Simulation summary

[PBEsol] orthorhombic IrLa2Mg4Rh(010) surface [Amm2], 6.2 Å thick layer: surface energy per unit area = 1.0 J m-2
[HSE03] tetragonal CaCu4Zn4(101) surface [I4/m], 15.1 Å thick layer (remark: doubtful: it includes the strain energy of another functional's geometry): surface energy per unit area = 1.1 J m-2
[PBEsol] YScO3 [R-3], (10-11) surface, 9.1 Å film: surface energy per unit area = 1.7 J m-2
[LDA] hexagonal Al3Ge2Mg3Zn(10-10) surface [P-62m], 5.8 Å thick layer (remark: doubtful: it includes the strain energy of another functional's geometry): surface energy per unit area = 1.1 J m-2
[r²SCAN] monoclinic C3Ti2Zr2(001) surface [C2/m], 10.5 Å thick layer: surface energy per unit area = 2.1 J m-2
[HSE06] tetragonal Au4GeMg5(110) surface [P4/mmm], 9.2 Å thick layer (remark: doubtful: it includes the strain energy of another functional's geometry): surface energy per unit area = 0.8 J m-2
[r2SCAN+D3(BJ)-ATM] tetragonal Al4ScY3(110) surface [P4/mmm], 9.9 Å thick layer: surface energy per unit area = 1.3 J m-2
[SOGGA] Heusler NbCo2Al [Fm-3m], (110) surface, 4.2 Å film (remark: doubtful: it includes the strain energy of another functional's geometry): surface energy per unit area = 2.5 J m-2